compound	case	method	remark	result
lanthanum-doped wurtzite Al0.67Sc0.33N (8.33% of cation sites)	(0001) film at -2% biaxial strain, one quasi-random Al28Sc16La4N48 cell, single domain	DFT-LDA	not checked against measurements	piezoelectric constant e33 2.21 C m⁻²; piezoelectric constant e31 -0.69 C m⁻²; piezoelectric constant e15 -0.65 C m⁻²; e31,f -1.88 C m⁻²
a-Ga-Zn-O (Ga:Zn = 1:2) containing an O_i defect	at a site where it rests at charge 0 as a peroxide ion, with O bonded to Ga at 1.90 Å, Zn at 2.08 Å, and O bonded to Zn at 1.92 Å, Zn at 1.98 Å, Fermi level at the conduction band minimum, against ½O2	r²SCAN	a learned potential made the glass; not checked against measurements, and a related check on crystals missed; one site in one model	E^f (q = 0) 0.30 eV; E^f (q = -2) -1.41 eV